Calculated properties

α-cristobalite SiO₂(101) with 4.9 Q³ silanols/nm², Hf atom (in C9H24HfN3O3; bonded to 3 N, and to 2 O of the surface) of the adsorbed product of the step O-Hf(NEtMe)3* + O3 → O-Hf(NEtMe)2(NMeCHMe-OOOH)* (earlier: Hf(NEtMe)4 binds at O-H and loses NEtMe as HNEtMe), coverage 0.61 per nm² / PBEsol ΔSCF on r2SCAN+rVV10 geometries (remark: its lab check passed, but had no case like this; its calibration, in a metal, may not carry over; the product may have lower forms; less sure for a transition metal in a compound) / core-level Hf 4f7/2 binding energy (from the vacuum level of the adsorbate-free surface, calibrated to one measured line) 20.65 eV
bare monoclinic HfO2(-111), surface Hf atom (bonded to 6 O, and to F of the adsorbate; 0.8 Å below the adsorbate-free surface's top heavy atom) beside intact adsorbed MoF6, coverage 0.76 per nm² / r2SCAN ΔSCF on r2SCAN+rVV10 geometries (remark: its lab check passed, but had no case like this; its calibration, in a metal, may not carry over; at best metastable, as a reacted form is lower; less sure for a transition metal in a compound) / core-level Hf 4f7/2 binding energy (from the vacuum level of the adsorbate-free surface, calibrated to one measured line) 21.52 eV